First-principles data

P4/mmm TiAlN2(110) [rock salt (100)] on P63/mmc Hf(10-11) by r²SCAN+rVV10 => work of separation per unit area 3.46 J m⁻², closest atomic contact across the interface 2.15 Å, ΔΦ (film relative to the substrate) -1.39 eV
crystalline Ti$_{3}$Hf electrode on a-Al$_{2}$O$_{3}$ by r²SCAN with HSE06 band edges (remark: a learned potential made the glass; doubtful) => hole injection barrier 4.87 eV
Ti2Ga on InAlP2(001) by r2SCAN => interface energy E$_{int}$ -0.03 J m⁻²
Rh/CdZnTe$_{2}$(001) metal-semiconductor junction by r2SCAN => interface energy E$_{int}$ 0.77 J m⁻²
I4/mcm W2B(001) on Cmc21 Rb2Se3(010) by r²SCAN+rVV10 (remark: this method failed a lab check: work of separation) => work of separation per unit area 1.60 J m⁻²
ZnPtF$_{6}$(11$\bar{2}$0) (R$\bar{3}$)/NaCl(100) (Fm$\bar{3}$m) heterojunction by r²SCAN+rVV10 with HSE06 band edges => valence band offset ΔE$_{v}$ (positive if lower in the substrate) -1.44 eV, conduction band offset ΔE$_{c}$ (positive if lower in the substrate) -3.86 eV
Pt(100)–1L-SnO interface by r²SCAN+rVV10 => work of separation without relaxation 2.916 J m⁻², height of the monolayer above the substrate surface 2.131 Å, WF of the contact 5.796 eV, vacuum-level shift ΔE$_{vac}$ upon sheet adsorption -1.574 eV
FePt(001) (P4/mmm)/SnF$_{3}$(100) (Fm$\bar{3}$m) interface by r²SCAN+rVV10 => closest atomic contact across the interface 2.02 Å, interface dipole -0.07 eV
Ru(0001)/cubic perovskite-type KTaO$_{3}$(110) stack by r²SCAN+rVV10 (remark: this method failed a lab check: a work of adhesion's change between two substrates) => interface separation energy 1.24 J m⁻², work of adhesion (capped at twice the metal surface energy) 1.24 J m⁻², contact angle 128 deg
Pm-3m ThTe(100) on Pm-3m BaZrO3(100) by r²SCAN+rVV10 with HSE06 band edges (remark: this method failed a lab check: a barrier's change between two metals on one substrate) => electron injection barrier 0.65 eV, hole injection barrier 4.03 eV
Pt$_{3}$Sn(111)/B-type pentoxide-type Nb$_{2}$O$_{5}$(110) stack by r²SCAN+rVV10 (remark: this method failed a lab check: a work of adhesion's change between two substrates) => interface separation energy 0.94 J m⁻², work of adhesion (capped at twice the metal surface energy) 0.94 J m⁻², contact angle 117 deg
PtSSe/ZrS$_{2}$ bilayer by r²SCAN+rVV10 with HSE06 band edges (remark: this method failed a lab check: barrier for holes) => valence band offset ΔE$_{v}$ (positive if lower in the top layer) -0.903 eV